Ca$_{2}$AgAuP$_{2}$ [C2/m, No. 12] was studied in HISS, where its energy of mixing ΔE$_{mix}$ (reference states: CaAuP and CaAgP, both in space group P63/mmc) equals 4.238 meV atom⁻¹.